First-principles data

## vapor-phase protolysis RuOF4 + HN(CH3)2 -> RuO(N(CH3)2)F3 + HF
ωB97M-V//ωB97X-D3(BJ) results
remark: this method missed its lab check on activation energies
enthalpy of activation at 298 K (singlet pathway, from separated reactants): -61.7 kJ mol⁻¹

## Ru2Si (Pnma), unsupported Ø 0.61 nm nanowire with [100] axial orientation, made, modeled as a periodic Ru8Si4 cell of 12 atoms
RPBE on rescaled r²SCAN geometries results
remark: functionals differ widely on its moments
electronic density of states at the Fermi energy, N(E_F): 1.73 states/(eV atom)